According to transition-state theory on rev-vdW-DF2//r²SCAN+rVV10 (no better than guessing on published processes), the initial uptake of methoxo(methyl)bis(methylcyclopentadienyl)hafnium after the inhibitor butanal (100 Pa; a full layer wherever it stays) on clean W(110) vs. a-Si3N4 bearing 4.3 NH2/nm² and 4.3 NH/nm² (at 10 Pa precursor) (remark: this method missed its lab check on sticking probabilities; first steps on ideal surfaces, not a film's selectivity; one patch of a glass that a learned potential made; the slab has a lower form; this approach missed its lab check on selectivity; uptake on W(110) may be too high) has a log10 of the uptake rate ratio of W(110) to Si3N4 at 150 °C of -12.0, a log10 of the uptake rate ratio of W(110) to Si3N4 at 250 °C of -9.6 and a log10 of the uptake rate ratio of W(110) to Si3N4 at 350 °C of -7.9.